According to r2SCAN, monoclinic La$_{2}$AgPO$_{2}$ (space group C2/m) has a V/N of 22.6 Å³/atom. At the r2SCAN level, Hf2SnGeO8 (space group I-42m) shows a magnetization M of 0.00 μB/atom. At the r2SCAN level, Mg2B3 (space group R-3m) shows a magnetization M of 0.00 μB/atom. At the r2SCAN level, NbCu3Pb10 (space group I4/m) shows a bulk modulus B of 54 GPa. According to r2SCAN, the (11-20) surface of Zr2Ru3OsSi2 (space group R3m) has a specific surface energy of 2.22 J/m². According to r²SCANh, orthorhombic In$_{18}$Ga$_{17}$Sn$_{2}$P$_{35}$ (space group Pmm2) (treated as non-magnetic) has a formation enthalpy of -0.41 eV atom⁻¹. According to r2SCAN, the (01$\bar{1}$1) face of trigonal Ga$_{2}$V$_{4}$O$_{9}$ (space group P$\bar{3}$c1) has a specific surface energy of 1.50 J/m². At the r²SCAN+rVV10, against HSE06's band edges level, an antimony-for-tellurium substitution (SbTe) in triclinic LiMg$_{3}$InTeSe$_{4}$ (space group P1) shows a donor energy level below the bottom of the conduction band of 1.98 eV, an acceptor transition level relative to the valence band maximum of 1.34 eV, a deepest defect transition level, from the nearer of the VBM and CBM of 1.34 eV, an acceptor-related photoluminescence band maximum ħω_max of 1.17 eV and a classical carrier capture barrier ΔE$_{b}$ of 0.74 eV. According to r2SCAN, rhombohedral NiBO$_{3}$ (space group R$\bar{3}$) has a magnetization M of 0.20 μB/atom. According to r2SCAN, the (-212) surface of Zr7N8 (space group P-1) (remark: on (−212), next to N and Zr) has a dissociation barrier of adsorbed H$_{2}$ (r2SCAN) of 0.52 eV, an energy barrier for dissociating gaseous H$_{2}$ on the surface (r²SCAN) of 0.39 eV, an E$_{FS}$(H$_{2}$ dissociation, adjacent fragments, r²SCAN) of -0.16 eV and a r2SCAN TS energy for H$_{2}$ dissociation relative to the gas-phase molecule and clean surface of 0.39 eV. At the HSE06 level, tetragonal Y$_{2}$ThSiON$_{4}$ (space group I4/mcm) shows a theoretical E$_{g}$ of 3.04 eV. According to r²SCAN+rVV10, RbY3In2Se6 (space group P-1) has a bulk modulus B of 26 GPa.